Calculated properties

Crystal & Space group & Functional & Result \\
\hline
CdTeBr$_{6}$ & C2/m & r2SCAN+rVV10 & hole mass (at 11° from a) 0.71 m_e; hole mass (at 11° from the normal to the ab plane) 1.0 m_e; hole mass (along b) 2.2 m_e \\
SmYO$_{2}$(O$_{2}$) & Cm & r2SCAN & hole mass (along b) 0.99 m_e; hole mass (at 11° from the normal to the bc plane) 1.4 m_e; hole mass (at 11° from c) 3.2 m_e \\
Cu$_{2}$ScO$_{4}$ & I4$_{1}$/a & r2SCAN & hole mass (in the ab plane) 8.1 m_e; hole mass (along c) 7.1 m_e \\
Fr$_{2}$CuBrCl$_{6}$ & I4/mmm & r2SCAN+rVV10 & hole mass (in the ab plane) 0.79 m_e; hole mass (along c) 6.4 m_e \\